DFT results

formula; method; work of separation W_sep [J/m²]; distance between the closest film and substrate atoms [Å]; dipole at the interface [eV]
F-43m CdSe(110) on P-4m2 AlInAs2(100) [zincblende (110)], fit 3; r2SCAN+rVV10; 0.61; 2.42; -0.06